Compound  System  Theory  Remark  Result
clean Cu(111) single-crystal surface  ordered monolayer of the amine C18H39N (R-NH2 → RNH2*, R = octadecyl), Γ = 5.21 molecules nm⁻², 2/cell  rev-vdW-DF2  -  number of gauche defects in the chains 0 per cell; average number of molecule–surface bonds 1 per molecule; mean N_ads–Cu_surf bond length 2.23 Å
bare monoclinic ZrO2(-111)  ordered monolayer of the phosphonic acid C12H27O3P (R-PO(OH)2 → RPO3H* + H*, R = dodecyl, H* on a surface anion), 2.25 molecules per nm², 1 per cell  rev-vdW-DF2  protons moved, so the layer isn't quite the equation's product  number of gauche defects in the chains 0 per cell; average number of molecule–surface bonds 3 per molecule; mean O_ads–Zr_surf bond length 2.20 Å
clean Co(0001) single-crystal surface  ordered monolayer of the carboxylic acid C9H18O2 (R-COOH → RCOO* + ½ H2, R = octyl), Γ = 4.76 molecules nm⁻², 1/cell  rev-vdW-DF2  -  number of gauche defects in the chains 0 per cell; average number of molecule–surface bonds 2 per molecule; mean O_ads–Co_surf bond length 1.98 Å
clean W(110) single-crystal surface  ordered monolayer of the thiol C11H24OS (R-SH → RS* + ½ H2, R = 11-hydroxyundecyl), Γ = 4.04 molecules nm⁻², 2/cell  rev-vdW-DF2  -  number of gauche defects in the chains 0 per cell; average number of molecule–surface bonds 3 per molecule; mean S_ads–W_surf bond length 2.48 Å
uncoated TiN(100) substrate  ordered monolayer of the phosphonic acid C4H11O3P (R-PO(OH)2 → RPO3H* + ½ H2, R = butyl), Γ = 3.2 molecules nm⁻², 2/cell  rev-vdW-DF2  -  number of gauche defects in the chains 0 per cell; average number of molecule–surface bonds 2 per molecule; mean O_ads–Ti_surf bond length 2.08 Å
adsorbate-free α-Al2O3(0001)  ordered monolayer of the amine C8H19N (R-NH2 → RNH2*, R = octyl), Γ = 3.41 molecules nm⁻², 2/cell  rev-vdW-DF2  -  number of gauche defects in the chains 0 per cell; average number of molecule–surface bonds 1 per molecule; mean N_ads–Al_surf bond length 2.00 Å
clean Mo(110) single-crystal surface  ordered monolayer of the thiol C10H5F17S (R-SH → RS* + ½ H2, R = 1H,1H,2H,2H-perfluorodecyl), Γ = 2.38 molecules nm⁻², 1/cell  rev-vdW-DF2  -  number of gauche defects in the chains 0 per cell; average number of molecule–surface bonds 3 per molecule; mean S_ads–Mo_surf bond length 2.46 Å
clean Au(111) single-crystal surface  ordered monolayer of the thiol C11H24S (R-SH → RS* + ½ H2, R = undecyl), Γ = 4.58 molecules nm⁻², 1/cell  rev-vdW-DF2  without the metal adatoms that real thiolates bind; without the herringbone reconstruction  number of gauche defects in the chains 0 per cell; average number of molecule–surface bonds 2 per molecule; mean S_ads–Au_surf bond length 2.49 Å
clean Ag(111) single-crystal surface  ordered monolayer of the thiol C11H24S (R-SH → RS* + ½ H2, R = undecyl), Γ = 5.56 molecules nm⁻², 2/cell  rev-vdW-DF2  without the metal adatoms that real thiolates bind  number of gauche defects in the chains 0 per cell; average number of molecule–surface bonds 2.5 per molecule; mean S_ads–Ag_surf bond length 2.56 Å
bare monoclinic HfO2(-111)  ordered monolayer of the phosphonic acid C11H25O4P (R-PO(OH)2 → RPO3H* + H*, R = 11-hydroxyundecyl, H* on a surface anion), 4.58 molecules per nm², 2 per cell  rev-vdW-DF2  a proton has passed between the heads, so the equation gives their average form  number of gauche defects in the chains 0 per cell; average number of molecule–surface bonds 1.5 per molecule; mean O_ads–Hf_surf bond length 2.16 Å
bare monoclinic WO3(001)  ordered monolayer of the amine C4H11N (R-NH2 → RNH2*, R = butyl), 3.69 molecules per nm², 2 per cell  rev-vdW-DF2  -  number of gauche defects in the chains 0 per cell; average number of molecule–surface bonds 1 per molecule; mean N_ads–W_surf bond length 2.34 Å
clean anatase TiO2(101) surface  ordered monolayer of the phosphonic acid C8H19O3P (R-PO(OH)2 → RPO3H* + H*, R = octyl, H* on a surface anion), Γ = 2.58 molecules nm⁻², 1/cell  rev-vdW-DF2  -  number of gauche defects in the chains 0 per cell; average number of molecule–surface bonds 2 per molecule; mean O_ads–Ti_surf bond length 2.04 Å
clean Ru(0001) single-crystal surface  ordered monolayer of the thiol C11H22S (R-SH → RS* + ½ H2, R = undec-10-enyl), Γ = 4.54 molecules nm⁻², 2/cell  rev-vdW-DF2  -  number of gauche defects in the chains 0 per cell; average number of molecule–surface bonds 3 per molecule; mean S_ads–Ru_surf bond length 2.44 Å